1. zinc-blende BN, (110) facet, film 7.7 angstroms in thickness: DFT (PBEsol) (remark: doubtful: it includes the strain energy of another functional's geometry) surface energy 3.12 J/m²
2. NbTaMo2 (space group Fm-3m), (110) surface, 6.8 Å film: DFT (PBEsol) surface energy 3.01 J/m²
3. Te-I, (0001) facet, film 11.9 angstroms in thickness: PBEsol+D3 (remark: doubtful: it includes the strain energy of another functional's geometry) surface energy 0.54 J/m²
4. Zr2Au (space group I4/mmm), (101) surface, 12.6 Å film: MACE-MPA-0 (machine-learned potential) surface energy 1.71 J/m²
5. CuSe2 (space group Pa-3), (001) surface, 6.0 Å film: DFT (LDA) surface energy 0.37 J/m²
6. rutile SnO$_{2}$, (100) facet, film 4.8 angstroms in thickness: PW91 surface energy 1.09 J/m²
7. WAl$_{5}$ (space group P6$_{3}$22), (10$\bar{1}$0) facet, film 12.8 angstroms in thickness: DFT (PBE) surface energy 2.02 J/m²
8. ordered Mg$_{0.75}$Zn$_{0.25}$O (space group P4/mmm), (110) facet, film 4.3 angstroms in thickness: DFT (PBE) surface energy 0.80 J/m²
9. MoN (space group P6$_{3}$/mmc), (10$\bar{1}$0) facet, film 7.4 angstroms in thickness: BLYP (remark: doubtful: it includes the strain energy of another functional's geometry) surface energy 1.57 J/m²
10. ordered Sn$_{0.5}$Si$_{0.5}$O$_{2}$ (space group Pmn2$_{1}$), (100) facet, film 8.9 angstroms in thickness: DFT (PBEsol) surface energy 1.38 J/m²
11. Fe$_{2}$CoNi (space group P4/mmm), (110) facet, film 5.4 angstroms in thickness: EAM (force field) surface energy 1.76 J/m²
12. body-centered tetragonal In, (101) facet, film 8.3 angstroms in thickness: DFT (PBE) surface energy 0.29 J/m²; vs experimental value: In (I4/mmm): mean surface energy 0.674 J/m² (high temperature, near melting point)